{"formula": "interstitial O defect in the near-interface region of a SiO2/4H-SiC(11-20) stack", "case": "1.1 Å into the 4H-SiC from interface 2, bonded to 2 Si at charge 0, bonded to 2 Si at charge -2", "xc": "TASK", "remark": "one site in one model; its rebonding leaves an atom further out short of a bond; the defect moves or rebonds away from this site; its depth differs with its charge; the same calculation in HSE06 missed its lab check", "transition level above valence band of 4H-SiC (0/-1) [eV]": 1.05}